[r²SCAN+rVV10] Ge(111) with a single fluorine atom chemisorbed on each first-layer germanium atom, etch step (*Ge)3GeF + H(g) → (*Ge)2GeHF + *Ge• (H• breaking the Ge-Ge back bond), cell area 1.25 nm² (remark: not checked against measurements; a structure isn't fully relaxed): relative energy of the product (separated reactants = 0) = -1.08 eV
[HSE06 hybrid DFT] SiO2/GaN(1-100) interface, N atom (bonded to 1 Si at 1.76 Å and 3 Ga at 1.92 to 2.02 Å; 2.0 Å from the defect's centre; 0.9 Å into the GaN from the interface) at a Ga dangling bond (backed by three N) (charge 0; spin moment 1 μB; 0.6 Å into the GaN from the interface) in a stack (remark: one small model of the interface): N IAO charge (ground state) = -0.94 e
[HISS] wurtzite AlN (P6_3mc), substitutional S impurity at the N site (SN), M_tot = 0 μ_B at q = +1, M_tot = 1 μ_B at q = 0 (remark: from an extrapolated curve; such values missed their lab check): relaxation energy in charge state 0, from the equilibrium geometry of charge state +1 = 1.31 eV, electron–phonon coupling strength (Huang–Rhys factor) in charge state 0, from the geometry of charge state +1 = 21
[r2SCAN meta-GGA] amorphous In2O3, O atom (bonded to 4 In; 2.44 Å from the defect) at interstitial H (charge -1; as H on metal; nearest metals In at 2.1 Å, In at 2.2 Å, In at 2.4 Å, In at 2.5 Å and In at 3.2 Å) (remark: such values missed their lab check; a learned potential made the glass; usually not the lowest form at this charge; includes a lasting rearrangement of the glass): nuclear quadrupole coupling constant C_Q of ¹⁷O = 1.88 MHz, EFG tensor asymmetry = 0.68
[r²SCAN+rVV10] vacuum-separated Hf0.5Zr0.5O2 (010) slab containing 6 cation planes and constructed from the non-centrosymmetric orthorhombic structure (space group Pca2_1), polar axis c, Hf and Zr in alternate planes, 2×1 cell, bare, doped with 2 N for O and 1 O vacancy per 53 Å² cell, dopants in the second cation layer (remark: not checked against measurements): N solution energy E_sol (NH3 as source, H2O as by-product) = 2.694 eV per N, E_vac offset change vs. undoped film (dopant-side face − far face) = -0.34 eV
[r²SCAN ΔSCF on r²SCAN+rVV10 geometries] pristine monoclinic HfO2(-111), C atom (in C6H18N3Sn; bonded to 3 H and N; C-N 1.45 Å) of the adsorbed product of the step Sn(NMe2)4 → Sn(NMe2)3* + NMe2*, surface concentration Γ = 0.76 nm⁻² (remark: not checked against measurements; the product may have lower forms): C 1s BE shift vs. C bonded to 3 H and N in Sn(NMe2)4(g) = -0.29 eV, C 1s XPS binding energy shift due to initial-state effects, relative to C attached to 3 H and N in tetrakis(dimethylamino)tin (TDMASn) vapor = 0.68 eV, screening part of the carbon 1s chemical shift, ref. C bound to 3 H and N in gaseous TDMASn = -0.97 eV
[PBEsol on HSE06 geometries] rutile SnO2, vacancy–Sb complex (VSn–SbSn), charge -2, spin 1/2, about C1 symmetry, nucleus: Sn with 6 O at 2.06 to 2.07 Å, 3.56 Å from the atom with the most spin (remark: not fully relaxed): Voronoi atomic spin population ρ = -0.001 electrons
[RPBE//r²SCAN+rVV10] F-covered (0.6 per nm²) rearranged C54-TiSi2(001), starting from the bare surface, reaction 1/2 F2(g) → F(surface), 1.57 nm² supercell (remark: not checked against measurements; a rebuilt layer, which a real surface needn't reach): mean ΔE_rxn from zero up to this coverage = -3.94 eV
[harmonic transition-state theory on optB88-vdW//rev-vdW-DF2] CH3CH(CH2)CH3 transfer from adsorbed Al(CH3CH(CH2)CH3)(Cp) to the Al/Ir-terminated IrAl(110) surface leaving adsorbed Al(Cp) (remark: the same calculation in rev-vdW-DF2 missed its lab check on barriers; an adsorbate's ring lies on the surface, and has nearly left its metal; the barrier may be far too high, as the top wasn't joined to the reactant; no saddle, as the path falls straight to the products): log10 of the rate constant of the forward reaction in s⁻¹ at 200 °C = 2.0, log10 of the rate constant of the forward reaction in s⁻¹ at 300 °C = 4.1, log10 of the rate constant of the forward reaction in s⁻¹ at 400 °C = 5.5
[HSE06 on r²SCAN geometries] non-crystalline In–Ga–Zn oxide with [In]:[Ga]:[Zn] = 1:4:1, O atom (bonded to 2 Ga and 1 Zn; 3.87 Å from the defect) at an O vacancy holding two H (charge +2; as one H on metal and a hydroxyl; the missing O was bonded to 1 In, 1 Ga and 1 Zn; nearest metals Ga at 2.1 Å, Zn at 2.2 Å, In at 2.7 Å, Ga at 2.8 Å and Zn at 3.1 Å) (remark: such values missed their lab check; a learned potential made the glass): nuclear quadrupole coupling constant C_Q of ¹⁷O = 6.41 MHz
[B3LYP-D4/C-PCM] first transition state (TS1) for HF2⁻ attack on WO2(OH)-OWO2OH (a cluster representing WO3) leading to W–O bond rupture in water, 4 further explicit waters, etchant at 1 mol/L, a path on which the metal first binds the new group; at this point: W-F forms and H transfer: W(central)–O(leaving) bond length = 1.882 Å, absolute value of the imaginary frequency = 94 cm-1, r(W–F, forming) = 3.081 Å, attack angle relative to the bond to the leaving group = 70 °
[PBEsol (partly with r²SCAN force constants) + T-matrix and Boltzmann transport] C (Fd-3m), interstitial Fe, charge +2, no free-carrier scattering (remark: the same calculation in r2SCAN missed its lab check on dopants that give free carriers; rough, as it's largely extrapolated to long waves; from a small supercell, whose images affect the defect strongly): κ_lat(300 K) at a defect concentration of 1×10²¹ cm⁻³ = 101 W/mK
[r²SCAN-D4/SMD//B3LYP-D4] Si-N bond breaking by HF(aq) in SiCN modeled as a SiF3-N(CH3)SiH3 cluster, 3 extra explicit H2O, [etchant] = 1 M, associative pathway (remark: this method missed its lab check; the change with temperature is unreliable; ωB97M-V's Si-N barriers are far below those from measured etch rates): per-bond log10 TST rate (rate in s⁻¹) for 1 M etchant at T = 80 °C = 6.6
[ωB97X-D3(BJ)] oxidative addition Pt(CH3)2(CO)2(g) + GeH4(g) → PtH(GeH3)(CH3)2(CO)2(g): separation in the product of the germanium and hydrogen atoms whose bond was cleaved = 2.72 Å, Mayer bond order of the broken Ge-H bond in the product = 0.09, product Pt-Ge bond length (bond formed by the reaction) = 2.42 Å, Mayer bond order of the new Pt-Ge bond in the product = 0.74, product Pt-H bond length (bond formed by the reaction) = 1.63 Å, Mayer bond order of the new Pt-H bond in the product = 0.72
[ωB97X-D3(BJ)] transition state for the gas-phase abstraction reaction Al(C2H5)3 + H → Al(C2H4)(C2H5)2 + H2, reaction path with 2S+1 = 2: absolute value of the imaginary frequency = 651 cm-1, length of the additional Al-H bond between the two reactants = 1.82 Å, Mayer bond order of the extra aluminum–hydrogen bond connecting the two reactant fragments = 0.46, net Hirshfeld charge on the first reactant moiety = 0.05 e, summed atomic spin populations Σρ_spin of the reactant 1 fragment = 0.80
[HISS] N vacancy with added O near the interface of Si3N4 on the polar faces of GaN, GaN(000-1)/a-Si3N4, N face, interface 2, distance 1.4 Å into a-Si3N4 (remark: one site in one model; the same calculation in HSE06 missed its lab check): (+1/-1) charge transition level above the VBM of GaN = 2.81 eV
[optB88-vdW//rev-vdW-DF2] HCOOH* dissociation into HCO* and OH* on F-precovered Ru(0001) (11.8 F/nm²), supercell area of 1.02 nm² (remark: not checked against measurements): reaction energy at infinite separation of the adsorbed species = 1.69 eV
[RPBE//rev-vdW-DF2] Al(C2H5)(CH3)* → Al(C2H5)* + CH3* on aluminum-terminated D0₂₃-phase ZrAl3(110) (remark: this method puts whole depositions too far uphill): reaction energy at infinite separation of the adsorbed species = -0.29 eV
[optB86b-vdW on r²SCAN geometries] TaN (P-6m2), substitutional Cd impurity at the N site (CdN), Δμi ≤ 0 and vacancy E_f ≥ 0 as the only bounds on the rich limits, no limits from other compounds (remark: not checked against measurements; a structure wasn't relaxed in its final electronic state; may not be converged with the cell's size): dissolution energy of Cd from bulk Cd (Ta-rich) = 10.82 eV, dissolution energy of Cd from bulk Cd (N-rich) = 13.49 eV
[HSE06 hybrid DFT] GaAl7N8 (Cm), K on Al's site, an ordered alloy, on the 2a site with 4 N neighbours at a mean 1.90 Å: closest potassium–nitrogen distance, charge state -1 = 2.30 Å, K displacement from the ideal lattice site, charge state -1 = 0.20 Å, closest potassium–nitrogen distance, charge state -2 = 2.36 Å, K displacement from the ideal lattice site, charge state -2 = 0.13 Å
[PBEsol ΔSCF on r²SCAN+rVV10 geometries] hydroxylated hexagonal La2O3(0001), with 10.0 OH per nm², Cl atom (in Cl3Zr; bonded to Zr, and to La of the surface; accepting 2 H bonds from O; one of 2 alike) of the adsorbed product of the step O-H* + ZrCl4 → O-ZrCl3* + HCl, coverage 0.83 per nm² (remark: not checked against measurements; one of several forms of this termination; the surface is metastable, as it has a lower form; the product may have lower forms; a little less sure, as it converged slowly): chemical shift ΔEb of the chlorine 2p3/2 binding energy relative to chlorine bonded to zirconium in ZrCl4 vapour = -3.75 eV
[HSE06 ΔSCF on r²SCAN geometries] amorphous indium-gallium oxide (3:1 In:Ga), In atom (neighbours O at 2.02, 2.05, 2.14, 2.24 and 2.28 Å; nearest metal In at 3.13 Å), undefected host, quenched structure no. 8 (remark: not checked against measurements; a learned potential made the glass): In 3d core-level shift (CLS) from the mean In binding energy in the pristine film = 0.24 eV
[ωB97M-V//ωB97X-D3(BJ)] gas-phase reaction MoO2Br2 + SiH3OSiOSiH3 → MoO2(SiBr(OSiH3)2)Br, second reactant: a molecular model of a twofold Si, which is a silylene; surface modeled: silica (remark: not checked against measurements; a species has a lower, rearranged form): Gibbs free energy of reaction at 300 °C and 1 bar = -16.7 kJ/mol, Gibbs free energy of reaction at 400 °C and 1 bar = 2.0 kJ/mol
[r2SCAN meta-GGA] amorphous gallium-zinc oxide (1:5 Ga:Zn), Zn atom (bonded to 3 O and 1 H; to 4 O without the defect; 1.85 Å from the defect) at an O vacancy holding one H (charge +1; as H on metal; the missing O was bonded to 4 Zn; nearest metals Zn at 1.8 Å, Zn at 1.9 Å, Zn at 2.6 Å, Zn at 2.7 Å and Zn at 3.1 Å) (remark: such values missed their lab check; a learned potential made the glass): QCC C_Q for Zn-67 = -20.9 MHz, EFG tensor asymmetry = 0.49
[r²SCAN+rVV10] Si(111) slab with I surface coverage of 2.6 atoms per square nanometre, built from the bare (2×2) surface with adatoms and rest atoms, reaction I(g) → I(surface), 1.53 nm² supercell (remark: this method missed its lab check on metals; a rebuilt layer, which a real surface needn't reach): mean ΔE_rxn from zero up to this coverage = -3.13 eV
[rev-vdW-DF2 on r²SCAN+rVV10 geometries] a-LaAlO3, one H2 molecule, at one cell's bottleneck, in a ring of 1 Al, 3 La and 4 O atoms, centred 1.83 Å from the nearest atom of the undisturbed glass, closest contact H to O 1.89 Å (remark: not checked against measurements; a learned potential made the glass; for the intact gas, which may also react with the glass; a lower path may be missing; a structure isn't fully relaxed): energy barrier for diffusion along the easiest path through the glass (highest point minus lowest-energy site) = 1.36 eV
[RPBE//r²SCAN+rVV10] CaF2(111), reaction Ca* + 2 F* + 2 HI(g) → Ca vacancy + CaI2(g) + 2 HF(g) at a top Ca atom (originally bonded to 7 F), 1.52 nm² supercell (remark: r2SCAN+rVV10 missed its lab check on which materials etch): overall reaction energy per removed atom = 4.30 eV
[HSE06 hybrid DFT] V_As near the In0.5Ga0.5As/InP(001) interface, with the In0.5Ga0.5As pseudomorphic, 3.7 angstroms inside the In0.5Ga0.5As from interface 1, at a site with 2 Ga and 2 In bonds (remark: one site in one model; one charge is only metastable; the defect moves or rebonds away from this site; not converged with the cell's size; this method missed its lab check; includes rebonding): mass-weighted atomic displacement on charge capture or emission, ΔQ (-1/-3) = 12.7 amu^½ Å
[a collision-limit estimate on ωB97M-V//PBE0-D3(BJ)] gas-phase reaction ZnCl2(AsH3) → ZnCl2 + AsH3 (remark: not checked against measurements; at the collision or kT/h limit): log10(k∞,max/s⁻¹) at 400 °C = 13.1
[rev-vdW-DF2] NH2(ads) on Ni2Al3(10-11) with Al termination (remark: this method missed its lab check): formation energy w.r.t. NH3(g) + H2(g) = -1.64 eV
[r²SCAN+rVV10] a-HfSiO4, reaction Hf-O + HBr → Hf-Br + H-O of one molecule with one Hf-O bond, attack at the Hf of one HfO6 unit, on a typical 2.11 Å bond whose leaving O is linked to 1 Si and 2 Hf at 92° and 135° to it (remark: this method missed its lab check on reaction energies; a learned potential made the glass; other bonds change too; the search is unsure in glasses with a metal; the attacked bond doesn't fully break): Gibbs free energy of reaction at 25 °C with each gas at 1 bar = 1.76 eV, Gibbs free energy of reaction at 400 °C with each gas at 1 bar = 2.39 eV, Gibbs free energy of reaction at 900 °C with each gas at 1 bar = 3.20 eV
[r²SCAN+rVV10] vacuum-separated ZrO2 (010) slab containing 6 cation planes and constructed from the non-centrosymmetric orthorhombic structure (space group Pca2_1), polar axis c, 2×1 cell, bare, 2 Gd for Zr and 1 O vacancy per 54 Å² cell, dopants in the middle layers (remark: not checked against measurements; the doped film is only metastable; includes a rearrangement of a face): dopant solution energy (bixbyite Gd2O3 consumed, monoclinic ZrO2 formed) = -0.223 eV per Gd, doping-induced change in vacuum-level offset (absolute value) = 0.11 eV